Formula, Space group, System, experiment, Theory, Result
Ga2Se3, P61, -0.5% (10-10) biaxial strain, "unstrained Ga2Se3 (α, sphalerite, F-43m): smallest direct gap 2.1 eV", SG4, calculated Eg (direct) 0.965 eV
ordered SnS0.4Se0.4Te0.2, R3m, "ε_biax = +1.6% in the (10-10) plane, all other strains zero", -, r2SCAN, calculated Eg (direct) 0.351 eV
CClN, Pmmn, at 3 GPa, -, HSE06+D3, calculated Eg (direct) 7.270 eV
In3YLa2S6, C2/m, +1.5% (010) biaxial strain, -, HSE06, calculated Eg (direct) 2.329 eV; harmonic average of the effective mass of holes over crystal directions 0.345 m0; strain-induced change in total energy 2.973 meV atom⁻¹; average in-plane stress (σxx + σyy)/2 (tensile > 0) 1.203 GPa